DFT results

ordered Si0.5Ge0.1Sn0.4 (R3m, #160) ((10-10) biaxial strain, ε = +1%) was studied in PET-MAD-S 1.6 (machine-learned potential), where its volume equals 26 Å^3/atom.

Within DFT (PBEsol), VCu3 (P63/mmc) is found to have a volume of 12 Å^3/atom.